| Formula | Space group | System | Theory | Remark | Energy of substitution [eV] |
|---|---|---|---|---|---|
| In3GaAl4N8 | P3m1 | O substituting for N (site 2 of 8), 1 in 32 | r²SCAN+rVV10 | doubtful | -1.76 |
| TiCu2 | #191 | Mg dopant on a Ti site (Mg_Ti), site fraction 1/9 | DFT (r2SCAN) | - | 1.11 |
| Zr2In9 | #164 | Ta dopant on a Zr site (Ta_Zr), site fraction 1/6 | hybrid DFT (HSE06) | - | 2.05 |
| Ta2Ru5Al3 | P-1 | Si substituting for Al (site 1 of 2), 1 in 9 | mBEEF | doubtful: it includes the strain energy of another functional's geometry | 0.21 |
| La2CrO6 | C2/c | Cl substituting for O (site 3 of 3), 1 in 24 | hybrid DFT (HSE06) | - | 1.24 |
| Ti2Pt2NiCuAl2 | P-4m2 | Zn substituting for Cu, 1 in 4 | DFT (PBEsol) | - | 0.13 |
| ScAl2B3N6 | #8 | Zn dopant on an Al site (Zn_Al) (site 2 of 2), site fraction 1/6 | DFT (r2SCAN) | - | 3.93 |
| LaAg4Zn | #216 | Au dopant on an Ag site (Au_Ag), site fraction 1/16 | BEEF-vdW | doubtful: it includes the strain energy of another functional's geometry | -0.51 |
| ZrTiPt2Si2 | #26 | Ni dopant on a Pt site (Ni_Pt) (next to 2 Pt, 4 Si, 4 Ti and 2 Zr), site fraction 1/8 | DFT (r2SCAN) | - | 0.73 |
| zirconium(IV) molybdate (ZrMo2O8) | #12 | Se dopant on an O site (Se_O) (site 3 of 3), site fraction 1/48 | hybrid DFT (HSE06) | doubtful: it includes the strain energy of another functional's geometry | 1.98 |
| SrAuBi | #194 | Se dopant on a Bi site (Se_Bi), site fraction 1/8 | DFT (r2SCAN) | doubtful | -0.34 |
| half-Heusler TiPtGe | F-43m | Ru substituting for Ge, 1 in 8 | r²SCAN+rVV10 | doubtful: it includes the strain energy of another functional's geometry | 3.98 |
| RhSn2 | #140 | Bi dopant on a Sn site (Bi_Sn), site fraction 1/16 | r²SCAN+rVV10+SOC | doubtful: it includes the strain energy of another functional's geometry | 0.77 |
| K3ScTa2O9 | #164 | W dopant on a Ta site (W_Ta), site fraction 1/6 | AM05 | doubtful: it includes the strain energy of another functional's geometry | 0.24 |
| dimagnesium silicate (Mg2SiO4) | #164 | Na dopant on a Mg site (Na_Mg) (site 1 of 2), site fraction 1/12 | DFT (PBEsol) | - | 4.27 |
| LaIr3Pt2 | P6/mmm | Au substituting for Pt, 1 in 12 | r²SCAN+rVV10 | - | 0.59 |
| ZrNb2Al | #123 | In dopant on an Al site (In_Al), site fraction 1/8 | DFT (r2SCAN) | - | 0.38 |
| Zr5SnGe2 | Fmmm | Sb substituting for Ge, 1 in 8 | hybrid DFT (HSE06) | - | 0.24 |
| AgHg2BS4 | #31 | Tl dopant on a Hg site (Tl_Hg), site fraction 1/8 | SCAN+rVV10 | doubtful: it includes the strain energy of another functional's geometry | 0.48 |
| Ba3Mg2Zn | P4/mmm | Cd substituting for Zn, 1 in 4 | r²SCAN+D3(BJ)-ATM | - | -0.37 |
| Ga2AlBAs4 | #8 | S dopant on an As site (S_As) (site 1 of 4), site fraction 1/36 | r²SCAN+D3(BJ) | doubtful | -0.16 |
| PtCu3Zn4 | Pmma | Al substituting for Zn (site 2 of 2), 1 in 16 | DFT (PBEsol) | - | -0.51 |
| Hf6Zr2CN7 | Pmmm | O substituting for N (site 5 of 5), 1 in 14 | DFT (PBEsol) | - | -1.02 |
| KCd2Zn2As3 | #166 | Se dopant on an As site (Se_As) (4-fold site), site fraction 1/12 | optB86b-vdW | doubtful: it includes the strain energy of another functional's geometry | -0.43 |